ZrScPd16 [C2/m]; r2SCAN; cell volume per atom 15.3 Å^3/atom